Computed values

Within DFT (r2SCAN), Ta3C2 [P-3m1] is found to have a lattice mismatch strain on AlN(0001) (best symmetry-preserving match) of 0.7 %, a minimum matching area on AlN(0001) within 2% lattice mismatch of 8 Å², an in-plane strain for the best simple symmetry-conserving match to (0001)-oriented AlN of 0.7 % and an ε_misfit on AlN(0001) (best simple lattice match) of 0.7 %.